rev-vdW-DF2 run on reaction RuO(EtCp)* → RuO* + (EtCp)* on Ru(10-15) (remark: the barrier may be too low, as DFT didn't follow the whole path) finished: d(Ru–C) at the transition state for the bond being cleaved = 2.59 Å, abs(ν_imag) at the TS, rigid slab = 60 1/cm, q_ads(TS), net Bader charge = -0.93 e, ΔZPE‡ (forward) = 0.05 eV